DFT results

We ran r2SCAN on the F_O defect in a-In-Ga-Zn-O with a cation ratio of In:Ga:Zn = 2:2:1 (parent site O, CN = 3: Ga 1.86 Å, In 2.09 Å, In 2.23 Å, Fermi level: CBM, references: ½F₂, ½O₂) (remark: a learned potential made the glass; not checked against measurements; one site in one model) and found that its formation energy (charge +1) is -1.27 eV.

We ran ωB97M-V//ωB97X-D3(BJ) on the gas-phase DEA channel PtBr(CO) + e⁻ → PtBr⁻ + CO (remark: not checked against measurements; includes a large, rough spin-orbit shift) and found that its thermochemical threshold energy at 0 K is 0.34 eV.

When a two-atom system of uncharged Ge and Nb in free space (lowest state found, head-on (180° c.m. scattering), c.m. energies) is calculated with scalar-relativistic MP2 (remark: not checked against measurements), the distance of closest approach (at 1 eV) is 1.822 Å, the distance of closest approach (at 3 eV) is 1.746 Å, the distance of closest approach (at 10 eV) is 1.578 Å, the distance of closest approach (at 30 eV) is 1.358 Å, the distance of closest approach (at 100 eV) is 1.091 Å and the distance of closest approach (at 300 eV) is 0.843 Å.

When an N atom (in C8H24N4Ta; bonded to 2 C and Ta, and to Si of the surface) of reacted Ta(NMe2)5 (split into C6H18N3Ta (on Si) and 2 × C2H6N (on Si)) on bare Si(100), with buckled dimers (p(2×2)) (coverage 0.85 per nm²) is calculated with HSE06 ΔSCF on r²SCAN+rVV10 geometries (remark: its lab check passed, but had no case like this; other products may be lower), the core-level N 1s binding energy (from the vacuum level of the adsorbate-free surface, calibrated to one measured line) is 404.13 eV.

When an O atom (neighbours Ga at 1.84 Å (which has 4 O), Ga at 1.86 Å (3 O), Zn at 1.94 Å (4 O); 3.36 Å from the defect) at an O vacancy holding one H (charge 0; as H on metal; the missing O was bonded to 3 Ga; nearest metals Ga at 1.7 Å, Ga at 2.2 Å, Ga at 2.3 Å, Zn at 3.2 Å and Ga at 3.5 Å) in amorphous gallium zinc oxide with an atomic Ga:Zn ratio of 5:1 is calculated with HSE06 on r²SCAN geometries (remark: not checked against measurements; a learned potential made the glass; this form is never the stable one in HSE06), the isotropic ¹⁷O hyperfine coupling is -72.2 MHz, the principal ¹⁷O hyperfine value (smallest in size) is -62.0 MHz, the principal ¹⁷O hyperfine value (middle in size) is -62.5 MHz and the principal ¹⁷O hyperfine value (largest in size) is -92.2 MHz.

We ran scalar-relativistic PBE0 on a two-atom system of uncharged Cl and Se in free space (spin-polarized (unrestricted), lowest state found) (remark: unlike r2SCAN's) and found that its net number of unpaired spins (0.8 Å apart) is 1.

We ran LDA on Yb-doped m-ZrO₂ (P21/c), 6.25 cat% Yb, with 1.56% compensating O vacancies (fully relaxed Zr₃₀Yb₂O₆₃ supercell, one special quasi-random structure) (remark: not checked against measurements) and found that its energy relative to the polar Pca21 phase is -33.0 meV per formula unit.

When iodine adatom on the (110) face of RhAl with both aluminum and rhodium in the terminating layer is calculated with optB88-vdW//rev-vdW-DF2 (remark: the same calculation in rev-vdW-DF2 missed its lab check), the adsorption energy (negative if bound) is -3.07 eV and the formation energy (against HI(g) and H2(g)) is -1.99 eV.

When an F atom (in F5W; bonded to W, and to Al of the surface; one of 2 alike) of reacted WF6 (split into F5W (on Al) and F (on Al)) on bare (111)-oriented aluminum surface (adsorbed at a surface density of 0.91 × 10¹⁴ per cm²) is calculated with r²SCAN ΔSCF on r²SCAN+rVV10 geometries (remark: not checked against measurements; other products may be lower), the core-level F 1s binding-energy shift (relative to F bonded to W in gaseous WF6, after adding the adsorbate-free surface's work function) is -4.57 eV, the initial-state part of the F 1s shift (relative to F bonded to W in gaseous WF6, after adding the adsorbate-free surface's work function) is -2.16 eV and the final-state (screening) part of the F 1s shift (relative to F bonded to W in gaseous WF6, after adding the adsorbate-free surface's work function) is -2.41 eV.

When a surface Rh atom (bonded to 9 Rh, and to P of the adsorbate; 0.1 Å above the adsorbate-free surface's top heavy atom) beside reacted PH3 (split into HP (on Rh) and 2 × H (on Rh)) on bare (111)-oriented rhodium surface (adsorbed at a surface density of 1.01 × 10¹⁴ per cm²) is calculated with r²SCAN ΔSCF on r²SCAN+rVV10 geometries (remark: its lab check passed, but had no case like this; other products may be lower), the core-level Rh 3d5/2 binding energy (from the Fermi level, calibrated to one measured line) is 307.12 eV, the core-level Rh 3d5/2 binding-energy shift (relative to the substrate's own line) is -0.10 eV, the initial-state part of the Rh 3d5/2 shift (relative to the substrate's own line) is -0.32 eV and the final-state (screening) part of the Rh 3d5/2 shift (relative to the substrate's own line) is 0.22 eV.

We ran HSE06+rVV10 on r²SCAN+rVV10 geometries on one Ir adatom on free-standing monolayer 1H-MoS₂ with three vacant S columns around one ring (as adsorbed, periodic sheet model with 75 atoms) and found that its highest filled level relative to the vacuum (on the atom's side) is -5.88 eV and its lowest empty level relative to the vacuum (on the atom's side) is -5.08 eV.

When gaseous SnMe3(CH2SiMe3) (name: trimethyl(trimethylsilylmethyl)tin) is calculated with PBE0-D3(BJ)//ωB97X-D3(BJ) (remark: not checked against measurements), the vertical ionization energy is 8.78 eV and the adiabatic ionization energy is 8.08 eV.

When an In atom (neighbours O at 2.07, 2.10, 2.11, 2.12 and 2.39 Å; nearest metal Ga at 3.08 Å; 6.15 Å from the defect) at an O vacancy holding one H (charge 0; as H on metal; the missing O was bonded to 3 Ga; nearest metals Ga at 1.8 Å, Ga at 2.0 Å, Ga at 2.7 Å, Ga at 3.1 Å and Ga at 3.4 Å) in amorphous In-Ga oxide (In:Ga = 1:5) is calculated with LAK on r²SCAN geometries (remark: not checked against measurements; a learned potential made the glass; the isotropic part lacks core polarization; this form is never the stable one in HSE06), the isotropic ¹¹⁵In hyperfine coupling is 143 MHz, the principal ¹¹⁵In hyperfine value (smallest in size) is 140 MHz, the principal ¹¹⁵In hyperfine value (middle in size) is 142 MHz and the principal ¹¹⁵In hyperfine value (largest in size) is 147 MHz.

When an O atom (bonded to 2 Si at 1.62 Å with an angle of 153°; 5.3 Å into the amorphous SiO2 from the interface) in a stack of nitrided SiO2 on Si0.75Ge0.25(110) strained to Si is calculated with HSE06 ΔSCF (remark: atoms' shifts narrowly missed their lab check; one small model of the interface), the core-level O 1s binding-energy shift (relative to the mean line inside the amorphous SiO2) is 0.02 eV.

When the dissociation of adsorbed MoNF₂ into adsorbed MoF₂ and N on Mo/N-terminated β-Mo₂N(001) is calculated with optB88-vdW//rev-vdW-DF2 (remark: this method puts whole depositions too far uphill), the reaction energy (each species adsorbed separately) is -0.03 eV.

When the gas-phase reaction [La(SiMe3)3]2 → 2 La(SiMe3)3 is calculated with ωB97M(2)//PBE0-D3(BJ) (remark: not checked against measurements), the dissociation enthalpy at 298 K is 342.3 kJ/mol.

When one He atom in ordinary-density a-SiO₂ constructed with a bond-switching algorithm (in the ring of 9 Si and 9 O forming one cell's limiting constriction, whose centre lies 2.1 Å from the nearest atom of the undistorted network, shortest contact 2.32 Å for He···O) is calculated with r²SCAN+rVV10 (remark: the glass is a bond-switching model), the length of the hop over the barrier is 5.8 Å, the largest net move of an atom of the glass in the hop over the barrier is 0.0 Å, the barrier of that single hop from its shallower side (at coarser settings) is 0.31 eV and the barrier of that single hop from its deeper side (at coarser settings) is 0.31 eV.

We ran PBEsol on the band of the O-H stretch of hydrogen-bonded OH bonded to two Al (2 modes per cell) at the reacting site before the step O-H* + MoCl5 → O-MoCl4* + HCl on α-Al₂O₃(0001) (hydroxylated, bridging OH: 15.3 nm⁻²) (1.4 nm² surface cell) (remark: such values missed their lab check in r2SCAN+rVV10) and found that its harmonic wavenumber (intensity-weighted mean) is 3400 cm-1.

When C occupying Si sites at the coincidence-lattice interface of tetragonal MoSi₂(110) against Ti-terminated TiN(111) (0.71 nm² of interface per solute atom, surface cell ratio 4:9, relative rotation 0.1°, residual TiN strain 0.9% / 0.6%) is calculated with PBEsol (remark: the same calculation in r2SCAN missed its lab check; an idealized interface, with no sites tried inside the TiN; the conductor would break within itself first), the Rice-Wang change in the work of separation per solute atom (negative if embrittling) (solute on the MoSi2 fracture surface) is 0.35 eV.

We ran PBEsol on antipolar orthorhombic (Pbca) ZrO₂ with Si on 6.25% of cation sites and uncompensated O vacancies on 1.56% of O sites (fully relaxed Zr₃₀Si₂O₆₃ supercell, one special quasi-random structure) (remark: not checked against measurements) and found that its energy relative to the polar Pca21 phase is 12.9 meV per formula unit.

When SiHCl₂/Mo(110) is calculated with optB88-vdW//rev-vdW-DF2 (remark: the same calculation in rev-vdW-DF2 missed its lab check; some starts fell apart, so it may be short-lived), the formation energy (against HCl(g), SiH4(g) and H2(g)) is -3.71 eV.

We ran r2SCAN on an In atom (bonded to 6 O at 2.13 to 2.27 Å) in amorphous oxide with a metal composition of In:Ga:Zn = 3:1:1 (melt-quench model no. 3, without defects) (remark: such values missed their lab check, which had only other elements; a learned potential made the glass) and found that its quadrupole coupling C_Q of ¹¹⁵In is -100 MHz and its field-gradient asymmetry η is 0.65.

When CHCHC adsorbed on Ir(111) with an O precoverage of 3.9 nm⁻² (supercell area of 1.03 nm²) is calculated with rev-vdW-DF2, the net Bader charge on the adsorbate is -0.47 e, the work function change on adsorption is -0.56 eV and the highest harmonic wavenumber of the adsorbate is 3050 cm-1.

When (dimethylamino)trimethylsilane adsorbed on amorphous HfO₂ with no terminating surface groups (surface cell area 1.19 nm²) is calculated with transition-state theory on HSE06-D3(BJ)//r²SCAN+rVV10 (remark: not checked against measurements; one patch of a glass that a learned potential made), the Arrhenius activation energy of molecular desorption (250 °C) is 1.80 eV, the log10 of the rate constant of molecular desorption in s⁻¹ (150 °C) is -2.4, the log10 of the rate constant of molecular desorption in s⁻¹ (250 °C) is 1.7, the log10 of the rate constant of molecular desorption in s⁻¹ (350 °C) is 4.5 and the log10 of the rate constant of molecular desorption in s⁻¹ (450 °C) is 6.4.